Task: estimate the PET-MAD-S 1.6 (machine-learned potential) result for TaCu3S3Te (R3m).
Answer: formation energy -0.65 eV/atom